Calculated properties

With r²SCAN, we obtain for AgLaBaSe3 [Cmcm] an electronic permittivity by r2SCAN of 6.40.
Calculations on SnHgAg2Se3S [Cm] with r²SCAN yield an electronic permittivity by r2SCAN of 11.64.
With r²SCAN, we obtain for LuCaNaF6 [Imm2] an electronic permittivity by r2SCAN of 2.19.
Calculations on CsLiCl2 [P4/nmm] with r²SCAN yield an electronic permittivity by r2SCAN of 2.54.
Calculations on PdSO4 [C2/c] with r²SCAN yield an electronic permittivity by r2SCAN of 3.86.
With r²SCAN, we obtain for BiZn16Al15O16N16 [Cm] an electronic permittivity by r2SCAN of 4.39.
With r²SCAN, we obtain for Ga2SiS [P-4m2] an electronic permittivity by r2SCAN of 10.07.
With r²SCAN, we obtain for In3PS3 [Pmn21] an electronic permittivity by r2SCAN of 6.32.
Calculations on Cu2Ga2Te3Se [C2] with r²SCAN yield an electronic permittivity by r2SCAN of 11.16.
With r²SCAN, we obtain for InAsS4 [I-4] an electronic permittivity by r2SCAN of 5.30.
With r²SCAN, we obtain for Al3GaCdSb4Se [R3m] an electronic permittivity by r2SCAN of 10.21.
Calculations on HgBiO3 [R3] with r²SCAN yield an electronic permittivity by r2SCAN of 7.56.
With r²SCAN, we obtain for SiAs4S8 [F-43m] an electronic permittivity by r2SCAN of 10.16.
With r²SCAN, we obtain for grumiplucite (HgBi2S4) an electronic permittivity by r2SCAN of 10.00.
With r²SCAN, we obtain for Ga2GeTe [I-42d] an electronic permittivity by r2SCAN of 13.57.
With r²SCAN, we obtain for KAlTe2 [C2/c] an electronic permittivity by r2SCAN of 4.94.
Calculations on Bi3O2S3 [I4/mmm] with r²SCAN yield an electronic permittivity by r2SCAN of 11.89.
Calculations on CuC2H4SI [P4/n] with r²SCAN yield an electronic permittivity by r2SCAN of 3.89.
With r²SCAN, we obtain for zabuyelite (Li2CO3) an electronic permittivity by r2SCAN of 2.33.
Calculations on TaTl3Se4 [I-43m] with r²SCAN yield an electronic permittivity by r2SCAN of 6.90.
With r²SCAN, we obtain for SnZn2GeN4 [Pmn21] an electronic permittivity by r2SCAN of 6.28.
With r²SCAN, we obtain for Li2C2O2N8·4H2O [P-1] an electronic permittivity by r2SCAN of 2.63.
With r²SCAN, we obtain for NbTaCu6Te8 [P-4m2] an electronic permittivity by r2SCAN of 9.15.